Calculated properties

LDA gives fcc copper a density of electronic states g(E) within roughly 0.2 eV on either side of the Fermi level of 0.288 states/eV per atom, an average vF of 11.11 10⁵ m/s, a Hill-averaged shear modulus GH of 65.54 GPa, a modulus of elasticity (Hill average) of 176.7 GPa, a single-crystal elastic constant C11 of 238.9 GPa and a single-crystal elastic constant C12 of 171.6 GPa. Experiment gives it a shear modulus of 46 GPa (99.90% pure), a Young's modulus of 125 GPa (annealed), a C11 of 168.4 GPa (cubic, single crystal, 298 K) and a C12 of 121.4 GPa (A1, single crystal, 298 K, adiabatic).